Computed values

At the HISS level, an O vacancy near the interface of HfO2/SiO2 on Si(110) (in amorphous HfO2, 0.9 Å from the first SiO2/HfO2 interface (interface 2), site coordinated by 3 Hf) (remark: one site in one model; a metastable level in HSE06; a lower structure may be missing; the same calculation in HSE06 missed its lab check) shows a (+2/+1) charge transition level above the Si VBM of 1.05 eV.
According to rev-vdW-DF2, SiF2/Ru(0001) has a ΔZPE of adsorption of 0.05 eV, a Bader net charge Q_ads of 0.16 e, a ΔΦ_ads at an area of 1.02 nm² per adsorbate of 0.45 eV and a highest harmonic vibrational frequency of the adsorbate of 829 cm⁻¹.
At the transition-state theory with Eckart tunneling on PW6B95-D3(BJ)//ωB97X-D3(BJ) level, the gas-phase protolysis RuCp2 + HCl → RuCpCl + CpH (remark: the same calculation in ωB97M-V missed its lab check on rates) shows a base-10 logarithm of the limiting high-pressure rate constant k_∞ in cm³ molecule⁻¹ s⁻¹ at 100 °C of -33.5, a base-10 logarithm of the limiting high-pressure rate constant k_∞ in cm³ molecule⁻¹ s⁻¹ at 200 °C of -29.0, a base-10 logarithm of the limiting high-pressure rate constant k_∞ in cm³ molecule⁻¹ s⁻¹ at 300 °C of -26.1 and a base-10 logarithm of the limiting high-pressure rate constant k_∞ in cm³ molecule⁻¹ s⁻¹ at 400 °C of -24.0.
At the RPBE on rescaled r2SCAN geometries level, a freestanding 3.07-nm-thick (100)-oriented thin film of nickel monosilicide (NiSi) in Pnma (48 atomic layers thick, Si surface and Ni subsurface layers on each side, 0.87 Å apart before relaxation) shows a g(E_F), electronic density of states per atom at the Fermi level of 0.353 states/(eV atom).
At the PBE0-D3(BJ)//ωB97X-D3(BJ) level, the silylation channel of the gas-phase MoO2Cl2 + SiH4 reaction leading to MoO2(SiH3)Cl + HCl (remark: not checked against measurements; a species has a lower, rearranged form) shows an enthalpy change from reactants to products at 298 K of 105.4 kJ mol⁻¹.
At the ωB97M-V//r2SCAN+rVV10 level, HF adsorbed on β-Si3N4(0001) with 6.0 F and 6.0 NH per nm² (coverage 0.67 per nm², intact) (remark: not checked against measurements) shows an adsorption energy E_ads (negative = exothermic) of -0.33 eV.
At the scalar-relativistic r2SCAN level, an isolated neutral Zr–Ag atom pair (lowest-energy spin-unrestricted solution found) shows a number of excess majority-spin electrons at a distance of 1.4 Å of 3, a number of excess majority-spin electrons at a distance of 1.5 Å of 3, a number of excess majority-spin electrons at a distance of 1.6 Å of 3, a number of excess majority-spin electrons at a distance of 1.8 Å of 3, a number of excess majority-spin electrons at a distance of 2 Å of 3 and a number of excess majority-spin electrons at a distance of 2.2 Å of 3.
According to HSE06 on r2SCAN geometries, an O atom (neighbours Ga at 1.84 Å (which has 4 O), In at 2.04 Å (4 O), Zn at 2.05 Å (4 O); 2.81 Å from the defect) at an O vacancy (charge +1; the missing O was bonded to 3 In; nearest metals In at 2.1 Å, In at 2.2 Å, In at 2.3 Å, Zn at 2.9 Å and Ga at 3.4 Å) in InGaZnO4 quenched into the amorphous state at 3 K ps⁻¹ (remark: a learned potential made the glass; this form is never the stable one in HSE06) has a s-projected atomic spin population (PAW sphere) of 0.006 electrons and a p-projected spin density integrated over the atomic PAW sphere of 0.046 electrons.
According to r2SCAN+rVV10//rev-vdW-DF2, a (3 1 0)-oriented surface of AlCu in C2/m (outer planes as cut: Cu/Al2/Al/Cu at depths of 0.0/0.4/0.5/0.9 Å, axes: 12.1 × 4.1 × 6.9 Å) (remark: not checked against measurements) has a work function φ of 4.57 eV.
According to r2SCAN+rVV10, 6-atom In cluster on H-covered Si(100)-(2×1), each dimer atom bearing one H (not reacted with the substrate) (remark: this method missed its lab check; a larger cell may hold a lower, longer shape; rests on an intact structure that is metastable against reacting with the surface; the flat form isn't level) has an energy of the heaped or upright form less the flat-lying form of -0.88 eV.
According to scalar-relativistic ωB97M-V, an isolated neutral H–C atom pair (lowest-energy spin-unrestricted solution found) (remark: unlike r2SCAN's) has a number of excess majority-spin electrons at a distance of 0.5 Å of 1, a number of excess majority-spin electrons at a distance of 0.6 Å of 1, a number of excess majority-spin electrons at a distance of 0.7 Å of 1 and a number of excess majority-spin electrons at a distance of 0.8 Å of 1.
At the ωB97M-V//ωB97X-D3(BJ) level, the gas-phase dissociation In(EtCp)Me2⁺ (rearranged) → InMe2⁺ + EtCp (remark: not checked against measurements) shows a ΔE_diss(0 K) of 1.24 eV.
According to RPBE on r2SCAN geometries, Rh migration by the interstitial mechanism in TiSi2 in Fddd (axes a < b < c) (remark: not checked against measurements) has a 3D migration barrier of 1.03 eV and a highest saddle-point energy along the Rh diffusion path relative to bulk Rh of 2.48 eV.
At the a collision-limit estimate on PBE0-D3(BJ) level, the gas-phase reaction ZnCl(OCH2CF3) → ZnCl + OCH2CF3 (remark: not checked against measurements) shows a log10 of an upper bound on the high-pressure rate constant in s⁻¹ at 200 °C of -19.0, a log10 of an upper bound on the high-pressure rate constant in s⁻¹ at 300 °C of -12.4 and a log10 of an upper bound on the high-pressure rate constant in s⁻¹ at 400 °C of -7.8.
According to optB88-vdW//r2SCAN+rVV10, the reaction O-H* + MoCl5 → O-MoCl4* + HCl at a full inhibitor layer of methanesulfonic acid (bound by MeSO3H + OH* → CH3SO3* + H2O; 3.4 per nm²), less one molecule per cell, on a-SiO2 slab with 4.1 surface OH per nm² (cell footprint 1.45 nm²) (remark: not checked against measurements; an unconfirmed saddle; one patch of a glass that a learned potential made; the slab has a lower form) has a transition-state energy referenced to the reactants at infinite separation of 0.65 eV, an activation barrier from the adsorbed state of 1.69 eV and a change in transition-state energy on inhibition, inhibited minus uninhibited, most favourable site on each surface of 1.27 eV.
At the a collision-limit estimate on ωB97M-V//PBE0-D3(BJ) level, the gas-phase reaction SnMe3(CH2SiMe3) → SnMe3 + CH2SiMe3 (remark: not checked against measurements) shows a log10 of an upper bound on the high-pressure rate constant in s⁻¹ at 200 °C of -12.7, a log10 of an upper bound on the high-pressure rate constant in s⁻¹ at 300 °C of -6.9 and a log10 of an upper bound on the high-pressure rate constant in s⁻¹ at 400 °C of -2.9.